LDA gives Ge2 Pd2 S1 Se1 (No. 4) (remark: doubtful: it includes the strain energy of another functional's geometry) a heat of formation of -0.5 eV atom⁻¹.
r2SCAN+rVV10 predicts that Ru-site Nb (NbRu) in Co1 O6 Ru1 Sr3 (No. 167) (substitution level 1/4) has a total spin moment per cell of 17 μB and a largest single-site spin moment (m_max) of 2.595 μB.
vdW-DF-cx predicts that Nb2WAlC2 (P63mc) has a DOS within ~0.4 eV of E_F of 0.398 states/eV per atom.
optB88-vdW gives Ge4 Mg1 Pd3 Sr2 (No. 115) a DOS within ~0.4 eV of E_F of 0.478 states/eV per atom.
MS-B86bl predicts that the (100) surface plane of As2 Ca1 Rh1 Ru1 (No. 119) (6.1-Å-thick slab) has a work function of 3.9 eV.
PBEsol predicts that Ga2 N1 Ta4 (No. 55) has a DOS within ~0.4 eV of E_F of 0.396 states/eV per atom, a Hill-averaged shear modulus G_H of 110.7 GPa, a polycrystalline Young's modulus (Hill) of 282.8 GPa, a polycrystalline Poisson's ratio ν (Hill average) of 0.278, a polycrystalline P-wave velocity of 5.128 km/s and a polycrystalline transverse sound velocity of 2.845 km/s.
optB88-vdW predicts that the (001) surface of Pt3Cu4 (I4/mmm) (12.1 Å film) has a work function of 5.9 eV.
r2SCAN+rVV10 predicts that Mo-site Pb (PbMo) in Mo1 Ni7 (No. 225) (substitution level 1/4) has a DOS within ~0.4 eV of E_F of 1.073 states/eV per atom, an electron spin polarization in an energy window around E_F of -40.90 %, a total spin moment per cell of 9.359 μB and a largest single-site spin moment (m_max) of 0.973 μB.
PBEsol predicts that a neutral In-on-Bi antisite in InAuCuBi (P3m1) (36-atom cell, from the pure elements) has a defect formation energy of -0.3 eV.
MS1 predicts that a (11-20) thin film of In1 N1 Ti2 (roughly 9 angstroms thick, using the ordered phase's crystallographic axes) has a work function of 3.6 eV.
HSE06 predicts that the (100) surface of Ti4CrGa3 (I4/mmm) (6.4 Å film) has a DOS within ~0.2 eV of E_F of 0.634 states/eV per atom.
HSE06 gives the (100) surface of Ta5Mo4 (I4/mmm) (14.5 Å film) (remark: doubtful: it includes the strain energy of another functional's geometry) a specific surface energy of 3.7 J/m^2.
r²SCAN predicts that the (11-20) surface plane of As1 N1 Ti2 (No. 160) (6.3-Å-thick slab) has a work function of 4.2 eV.
HSE06 predicts that Cu1 Li4 Ni7 (No. 6) has a calculated bandgap of 0.0 eV.
r²SCAN predicts that the (110) surface plane of Ge1 In2 Te1 (No. 122) (9.0-Å-thick slab) has a calculated lowest direct bandgap of 1.100 eV.
AM05 gives a neutral Cu-on-Si antisite in SrCuGaSi2 (I-4m2) (25-atom cell) a DOS within ~0.4 eV of E_F of 0.249 states/eV per atom.